{"compound": "TiNb₃C₂N₂", "space_group": "P6̄m2", "method": "WC", "theoretical band gap [eV]": 0.0}
{"compound": "Sn2Ge2TeSe3", "space_group": "Cm", "method": "DFT (PBEsol)", "volume [Å³/atom]": 25}
{"compound": "ZnSnCTe", "space_group": "I2₁2₁2₁", "system": "Sb_Sn, under -1% of biaxial strain in the (001) plane ({001} on the underlying tetragonal axes), 25% Sb", "method": "LAK", "theoretical gap between filled and empty levels [eV]": 0.000}
{"compound": "ordered Hf₀.₅Zr₀.₅S₂", "space_group": "P2₁/m", "method": "DFT (PBE)", "theoretical band gap [eV]": 0.9}
{"compound": "A15 Ta3Au", "space_group": "Pm-3n", "method": "DFT (PBE)", "shear modulus (Hill average) [GPa]": 69.75, "Young's modulus (Hill average) [GPa]": 187.8, "elastic constant C11 [GPa]": 392.1, "elastic constant C12 [GPa]": 108.4, "elastic constant C44 [GPa]": 41.50, "Poisson's ratio (Hill average)": 0.346}
{"compound": "RbKBaSr5", "space_group": "Amm2", "method": "r2SCAN meta-GGA", "volume [Å³/atom]": 63}
{"compound": "CsKF2", "space_group": "P4/mmm", "method": "HSE06@PBE", "theoretical widest gap near the Fermi level [eV]": 6.899, "theoretical gap between filled and empty levels [eV]": 6.899}
{"compound": "BiAs", "space_group": "C2/m", "system": "(100) surface, 3.6 Å film", "method": "vdW-DF-cx", "electron affinity [eV]": 4.5}
{"compound": "Cd8Se3STe4", "space_group": "P3m1", "method": "DFT (PBEsol)", "density [g/cm³]": 5.663, "mean distance to the nearest neighbour [Å]": 2.650, "lattice constant a [Å]": 8.856, "lattice constant c [Å]": 7.247, "mean distance from S to its 4 nearest neighbours [Å]": 2.577, "mean distance from Se to its 4 nearest neighbours [Å]": 2.674}
{"compound": "Os₄Cd₃Si₃", "space_group": "C2/m", "system": "V_Si[0] (next to 2 Cd, 5 Os and 5 Si), 30-atom cell", "method": "r2SCAN meta-GGA", "mean outward shift of the defect site's first shell of neighbours [Å]": -0.068, "largest shift of a host atom [Å]": 0.363}
{"compound": "(0001) alpha-quartz GeO₂ surface", "space_group": "P3₂21", "system": "9.5 Å film", "method": "PBE+D3(BJ)", "theoretical band gap [eV]": 3.3, "measured": "bulk GeO2 (hexagonal, quartz type, P3121): band gap = 6.6 eV"}
{"compound": "MoNi4", "space_group": "I4/m", "system": "(110) surface, 12.2 Å film", "method": "DFT (PBE)", "work function [eV]": 4.5}
{"compound": "VCo₃N", "space_group": "P4/mmm", "method": "DFT (PBEsol)", "lattice constant a [Å]": 3.646, "lattice constant c [Å]": 3.816, "density [g/cm³]": 7.911, "mean distance to the nearest neighbour [Å]": 1.991, "mean distance from Co to its 2 nearest neighbours [Å]": 2.075}
{"compound": "zincblende GaP", "space_group": "F4̄3m", "system": "Ga_P[0], 32-atom cell", "method": "DFT (PBEsol)", "remark": "doubtful: the moment doesn't fit the electron count, so bands are partly filled on this k-mesh", "net spin moment of the cell [μB]": 0.889, "largest spin moment on one atom [μB]": 0.087}
{"compound": "SnHfSiO₆", "space_group": "P2", "method": "MACE-MPA-0 (machine-learned potential)", "highest zone-centre vibration of the computed cell [cm⁻¹]": 957.2}
{"compound": "Hf₂Ta₃NbC₆", "space_group": "Pm", "method": "vdW-DF2", "density of states within about 0.4 eV of the Fermi level [states/eV per atom]": 0.289}
{"compound": "(100) Cd₃SeS₂ surface", "space_group": "Imm2", "system": "10.4 Å film", "method": "r2SCAN+D3(BJ)", "electron affinity [eV]": 4.2}
{"compound": "rutile TiO₂", "space_group": "P4₂/mnm", "method": "DFT (PBEsol)", "formation energy [eV/atom]": -3.1, "measured": "formation enthalpy = -944 kJ/mol (rutile, 298.15 K)"}
{"compound": "Ni", "system": "(110) film, about 7 Å thick", "method": "DFT (PBE)", "work function [eV]": 4.5}
{"compound": "InTe", "system": "Sn_In in a sheet, 1 in 18", "method": "DFT-LDA", "work function [eV]": 4.3}
{"compound": "(010) CdV₂O₆ surface", "space_group": "C2/m", "system": "7.2 Å film", "method": "SevenNet-0 (machine-learned potential)", "surface energy [J/m2]": 0.4}
{"compound": "Au₃AgIn", "space_group": "P3m1", "system": "V_In[0], 30-atom cell, from the pure elements", "method": "DFT (PBE)", "formation energy [eV]": 1.4}
{"compound": "BaSr3F4Cl4", "space_group": "I4mm", "method": "SevenNet-l3i5 (machine-learned potential)", "volume [Å³/atom]": 21}
{"compound": "(001) fcc Yb surface", "space_group": "Fm3̄m", "system": "5.4 Å film", "method": "DFT (PBEsol)", "remark": "doubtful: it includes the strain energy of another functional's geometry", "surface energy [J/m2]": 0.6}